crystal	symmetry	theory	cell volume per atom [Å³/atom]
Ru2As	Pnma	r2SCAN+rVV10	13.8